formula & system & method & remark & transition level above valence band of Ge (+1/0) [eV] \\
\hline
H_i in the interfacial region of GeO$_2$ on Ge(001) & host a-GeO$_2$, depth from interface 1: 2.4 Å, bonded neighbors: 1 O at q = +1, 1 O at q = -1 & HISS & one site in one model; the H stays a proton, with its electrons on the stack's own atoms; its depth differs with its charge; the same calculation in HSE06 missed its lab check & 0.01 \\